DFT results

Ba3Lu2S6 (space group I4/mmm) was studied in PET-OMat-S (machine-learned potential), where its formation energy equals -2.06 eV/atom.

Within DFT-r2SCAN, MgSr2Ba (space group No. 99) is found to have a formation energy of -0.03 eV/atom.

MgCd3STe3 (space group Pm) was studied in optB88-vdW, where its formation energy equals -0.61 eV/atom.

Within DFT-HSE06, MoV2 (space group No. 69) (remark: doubtful: it includes the strain energy of another functional's geometry) is found to have a formation energy of -0.08 eV/atom.

VMg2I6 (space group No. 162) was studied in DFT (LDA), where its formation energy equals -1.20 eV/atom.

La3P2S (space group No. 71) was studied in DFT-PBEsol, where its formation energy equals -1.85 eV/atom.

Within MACE-MPA-0 (machine-learned potential), ZnAuY2 (space group No. 6) (remark: doubtful) is found to have a formation energy of -0.61 eV/atom.

Within MS2, Pb2Cd2S3Se (space group R-3m) (remark: doubtful: it includes the strain energy of another functional's geometry) is found to have a formation energy of -0.52 eV/atom.

Within RPA@r2SCAN, PdSi (space group No. 129) is found to have a formation energy of -0.45 eV/atom. In experiments on PdSi (Pnma), the formation enthalpy is -57.7 kJ/mol, or -0.299 eV/atom (298 K).

Zr4Si3GeTe2Se2 (space group No. 42) was studied in SG4 (remark: doubtful: it relaxed to a cell whose proportions differ from the given one's by over 8%), where its formation energy equals -1.05 eV/atom.

Within DFT-r2SCAN, CuPdCaGe2 (space group No. 119) is found to have a formation energy of -0.56 eV/atom.

Zn2RhCu (space group P4mm) was studied in WC, where its formation energy equals -0.14 eV/atom.